tetragonal GaAl$_2$P$_3$ [I$\bar{4}$m2] was studied in PBE, where its calculated E$_g$ (direct) equals 1.880 eV.
PdSe [P63/mmc] was studied in PBEsol (remark: doubtful: the k-mesh, or the interpolation on it, may be too coarse), where its ρ(300 K) equals 38.0 μΩ-cm.